When Nb₄V₃Mo₂ [P-3m1] is calculated with r2SCAN+SOC, the calculated energy band gap is 0.0 eV. When Ti₂MoAl₅ [Pmm2] is calculated with MACE-MPA-0 (machine-learned potential), the ΔE_f is -0.3 eV atom⁻¹. When AuMgCuZn [F-43m] (at the lattice parameters of AuAgCuZn) is calculated with WC, the density of electronic states g(E) within roughly 0.2 eV on either side of the Fermi level is 0.258 states/eV per atom and the mean Fermi speed is 12.70 10⁵ m/s. When zincblende magnesium selenide (pressure: 1.5 GPa) is calculated with PBEsol (remark: without LO-TO splitting), the highest-frequency Γ mode without LO–TO splitting is 283 1/cm. When ordered In₀.₇₅Al₀.₂₅As₀.₅Sb₀.₅ [Pmm2] (uniaxially strained by +3% along [010], zero transverse strain) is calculated with GAM, the minimum optical phonon frequency ω_min at the Γ point (imaginary modes negative) is 42.03 1/cm. We ran HSE06 on PdAuZn [Cm] ((001) plane strained biaxially by -2.25%, remaining dimensions unchanged) and found that its density of electronic states g(E) within roughly 0.2 eV on either side of the Fermi level is 0.185 states/eV per atom, its E(ε) − E(0) is 17.52 meV atom⁻¹ and its avg. in-plane stress (+ = tension) is -8.524 GPa. When Rb2CdF2I2 [I4/mmm] is calculated with BEEF-vdW, the minimum optical phonon frequency ω_min at the Γ point (imaginary modes negative) is 35.64 1/cm. When CsCl-type YAl is calculated with r2SCAN, the average volume per atom is 23 A^3/atom. When SrPbCdO₂ICl [Cm] is calculated with r2SCAN, the average volume per atom is 25 A^3/atom. When PtNi₃O₆ [R3] is calculated with PBEsol, the largest on-site spin moment is 1.243 Bohr magnetons. We ran HSE06 on Ba₂NCl [R-3m] and found that its calculated direct gap E_g,dir is 1.964 eV. We ran MACE-MPA-0 (machine-learned potential) on Na₂HfWO₆ [R-3] and found that its minimum optical phonon frequency ω_min at the Γ point (imaginary modes negative) is 39.79 1/cm. When NiAs-type titanium(II) sulfide (-0.8% (10-10) biaxial strain) is calculated with HSE06, the calculated energy band gap is 0.0 eV. We ran r2SCAN+D3(BJ) on Ir₂SOCl₂ [Pm] and found that its average volume per atom is 17 A^3/atom. We ran PET-MAD-S 1.6 (machine-learned potential) on ordered Sc₀.₂₅Al₀.₇₅N [P3m1] (+0.5% (0001) biaxial strain) and found that its E(ε) − E(0) is 0.615 meV atom⁻¹ and its avg. in-plane stress (+ = tension) is 1.712 GPa. When PbSnS2 (Pnma) is measured, the optical gap is 1.05 eV. We ran SCAN on PbSnS2 [P4/mmm] and found that its calculated energy band gap is 0.0 eV.